Simulation summary

compound & space group & system & theory & remark & result \\
\hline
ZnSiS3 & Cc, No. 9 & (010) slab, 5.6 Å thick film & PBEsol & - & surface formation energy 0.51 J m⁻² \\
CdHg3I3Br5 & Pmm2 & - & revPBE+D3 & doubtful: it includes the strain energy of another functional's geometry & formation energy -0.61 eV atom⁻¹ \\
Ga6TeSe5 & Cm, No. 8 & two-dimensional (2D) nanosheet, 2 monolayers & PBE+D3(BJ) & doubtful & EA 3.87 eV \\
BeCdZn2S4 & P3m1 & neutral Zn-on-Cd antisite, 32-atom cell & HSE06 & - & calculated maximum gap around the Fermi energy 3.175 eV; calculated energy separation between the highest filled and lowest empty states 3.175 eV \\
Cu2SnBi & P-6m2, No. 187 & (11-20) slab, 8.5 Å thick film & MS2 & doubtful & density of electronic states g(E) within roughly 0.2 eV on either side of the Fermi level 0.353 states/eV per atom \\
WSTe & R3m, No. 160 & two-dimensional (2D) nanosheet, 1L & PET-OMAD-S+D3(BJ) (machine-learned potential) & - & energy of cleavage 1.09 J m⁻² \\
Au2As2P & C2/m & - & r2SCAN & - & volume 21.7 A^3/atom \\
MoW3Te8 & - & two-dimensional (2D) nanosheet & LDA & - & E_vac − E_VBM 5.02 eV \\
Ag4CuAl5 & P-6m2 & Cd substituting for Ag (site 1 of 2), 25% Cd & PBEsol & - & cell length a 2.871 angstrom; c-axis lattice parameter 22.84 angstrom; mean distance between the dopant and its 12 nearest neighbours 3.012 angstrom; per-atom volume change ΔV/V0 3.906 % \\
1T-platinum(IV) selenide & P-3m1, No. 164 & S-on-Se substitution, 1 in every 18 substituted & PBE+D3(BJ) & - & cell length a 3.758 angstrom; c-axis lattice parameter 4.831 angstrom; mean distance between the dopant and its 3 nearest neighbours 2.422 angstrom; per-atom volume change ΔV/V0 -0.569 % \\
TiSnO4 & I-4m2 & In substituting for Sn, 1 in 5 & PBE & - & ΔE_sub 2.00 eV \\
AlSb (aluminium antimonide) & I-4m2, No. 119 & (100) slab, 21.7 Å thick film & PET-OMAD-S (machine-learned potential) & - & surface formation energy 0.54 J m⁻² \\
cobalt(II) aluminate spinel & - & neutral vacant O site, 56-site supercell & r2SCAN & - & mean outward relaxation of the nearest neighbours around the defect -0.077 angstrom; max. displacement of host atoms 0.340 angstrom \\
Sn4Ge8Se3STe8 & P3m1, No. 156 & - & PET-MAD-S 1.6 (machine-learned potential) & - & elastic stiffness coefficient c44 28.74 GPa; highest Gamma-point phonon wavenumber of the calculated cell 206.6 1/cm; alloy formation enthalpy from the P3m1 parent compounds SnGe2SeTe2 and SnGe2STe2 -0.004 meV per atom; Poisson's ratio νH in the Hill approximation 0.209; longitudinal acoustic velocity (polycrystalline average) 3.102 km s⁻¹; aggregate shear-wave velocity VS 1.881 km s⁻¹ \\
NbSSe & - & two-dimensional (2D) nanosheet & vdW-DF-cx & doubtful & work function φ 5.96 eV \\
In2GaAs2Sb & Imm2, No. 44 & - & mBJ & - & calculated bandgap energy 0.34 eV \\